Simulation summary

Task: estimate the r2SCAN result for HfCuIn (P$\bar{6}$2m) (biaxial ε$_{∥}$ = +1%, (0001) plane).
Answer: out-of-plane strain normal to (0001) -1.196 %

Task: estimate the r2SCAN result for Pb$_{2}$TiBiSe$_{6}$ (R$\bar{3}$) (biaxial ε$_{∥}$ = -1%, (0001) plane).
Answer: out-of-plane strain normal to (0001) 1.166 %

Q: What does r2SCAN give for Sr$_{2}$LaFe$_{3}$O$_{9}$ (P$\bar{3}$m1) (biaxial ε$_{∥}$ = -0.5%, (0001) plane)?
A: The out-of-plane strain normal to (0001) is 0.272 %.

Task: estimate the r2SCAN+D3(BJ) result for In2SeS (P-6m2) (+2% biaxial strain in the (0001) plane).
Answer: out-of-plane strain normal to (0001) -1.467 %